Calculated properties

Crystal, Space group, Method, Result
rhombohedral Ba6Pt2Ag, "R3, no. 146", DFT-r2SCAN, nearest neighbours (Ba–Pt) 3.14 Å; nearest neighbours (Ba–Ag) 3.36 Å
orthorhombic Rb4YPu3O12, "Immm, no. 71", r2SCAN+U, nearest neighbours (Pu–O) 1.97 Å; nearest neighbours (Y–O) 2.27 Å; nearest neighbours (Rb–O) 3.04 Å